{"formula": "NbZr₂TiN₂", "sg": "Amm2, #38", "case": "cell parameters taken from HfZr₂TiN₂", "xc": "r2SCAN meta-GGA", "calculated electronic band gap [eV]": 0.00}
{"formula": "RhPdCuAl", "sg": "F4̄3m, #216", "case": "under biaxial strain of +3% in the (111) plane", "xc": "PET-OMAD-S (machine-learned potential)", "frequency of the lowest Γ-point optical mode (negative values denote imaginary frequencies) [cm⁻¹]": 147.6}